First-principles data

tetragonal Al2AsBi [I-42d], (110) surface plane, 6.4 Å thick layer by MS0 => IP 4.9 eV
Zr3C, (11-20) surface slab, with a thickness of about 8 Å by DFT (PBEsol) => unit-cell edge length a 5.611 Å, cell parameter along the b axis 8.206 Å, mean nearest-neighbour distance 2.374 Å, geometric thickness (center to center of the outermost atoms) 6.373 Å
LaAgSeTe [R-3m], (11-20) surface, 4.7 Å film by DFT (r2SCAN) => IP 5.1 eV
tetragonal ordered In0.25Ga0.5Al0.25As [I-4], neutral Ga vacancy (V(Ga)) (site 1 of 2), 32-atom cell, μ_i = μ_i(pure element) by optB88-vdW (remark: doubtful: it includes the strain energy of another functional's geometry) => energy of formation 3.0 eV